DFT results

formula  case  method  remark  result
NH2 on unpassivated CoSi2(111), Si-Co-Si trilayer-terminated  0.91 intact molecules per nm²  RPBE  -  shortest interfacial N-Si bond, adsorbate N to substrate Si 1.80 angstrom
CH3NCH2 on Si-terminated MnP-type RhSi(011), axes b < a < c  -  rev-vdW-DF2  -  nearest-neighbour N_ads–Si_surf distance 1.91 angstrom; longest C–H bond in the adsorbed species 1.10 angstrom; longest C–N bond in the adsorbed species 1.47 angstrom
SiHN(CH3)2 on a NiSi(010) surface terminated by both Ni and Si atoms (indexed with b < a < c)  -  rev-vdW-DF2  -  nearest-neighbour N_ads–Si_surf distance 1.94 angstrom; nearest-neighbour Si_ads–Ni_surf distance 2.26 angstrom; nearest-neighbour distance from adsorbate Si to surface Si 2.37 angstrom; longest C–N bond in the adsorbed species 1.49 angstrom; adsorbate N–Si bond length 1.94 angstrom; adsorbate Si–H bond length 1.51 angstrom
Si-terminated MoSi2(10-11) slab (hexagonal bulk structure) with SiH3N(CH3)2 adsorbed  -  rev-vdW-DF2  -  nearest-neighbour N_ads–Si_surf distance 2.19 angstrom; adsorbate C–N bond length 1.49 angstrom; adsorbate N–Si bond length 1.81 angstrom; longest Si–H bond in the adsorbed species 1.50 angstrom
adsorbed N on the H-saturated Si(111) surface, one H per surface Si atom  coverage of 0.87 × 10¹⁴ cm⁻²  r2SCAN+rVV10  at best metastable, as a reacted form is lower in r2SCAN+rVV10; a bond of the surface opens  shortest interfacial N-Si bond, adsorbate N to substrate Si 1.74 angstrom
imidazole adsorbed on dried amorphous SiO2, with strained, exposed Si and 1.4 free OH per nm²  0.69 intact molecules per nm²  r2SCAN+rVV10  one small patch, and a learned potential made the glass; the surface is metastable, as it has a lower form  shortest interfacial N-Si bond, adsorbate N to substrate Si 1.87 angstrom; largest change in carbon-nitrogen bond length on adsorption -0.023 angstrom; largest adsorption-induced change in C-C bond length -0.010 angstrom
N2 adsorbed on C49 TiSi2(021) with Si termination (a < c < b setting)  -  rev-vdW-DF2  -  nearest-neighbour N_ads–Si_surf distance 1.89 angstrom; nearest-neighbour N_ads–Ti_surf distance 2.11 angstrom; N-N bond length of the adsorbed species 1.44 angstrom
CH3C(CH3)N on Si-terminated TaSi2(10-12)  -  rev-vdW-DF2  -  nearest-neighbour N_ads–Si_surf distance 1.79 angstrom; nearest-neighbour N_ads–Ta_surf distance 2.20 angstrom; C-C bond length of the adsorbed species 1.50 angstrom; adsorbate C–N bond length 1.29 angstrom
N2O on clean Si0.5Ge0.5(100)-p(2×2) with buckled dimers  0.82 intact molecules per nm²  r2SCAN+rVV10  one random arrangement of the alloy; at best metastable, as a reacted form is lower in r2SCAN+rVV10  shortest interfacial N-Si bond, adsorbate N to substrate Si 1.93 angstrom; largest change in nitrogen-oxygen bond length on adsorption -0.011 angstrom; largest adsorption-induced change in N-N bond length 0.006 angstrom
SiHN(C(CH3)(NCH3))(CH3) adsorbed on Ru/Si-terminated CsCl-type RuSi(110)  -  rev-vdW-DF2  -  nearest-neighbour N_ads–Si_surf distance 1.90 angstrom; nearest-neighbour Si_ads–Ru_surf distance 2.35 angstrom; nearest-neighbour distance from adsorbate Si to surface Si 2.81 angstrom; longest C–N bond in the adsorbed species 1.47 angstrom; C-C bond length of the adsorbed species 1.50 angstrom; adsorbate N–Si bond length 1.86 angstrom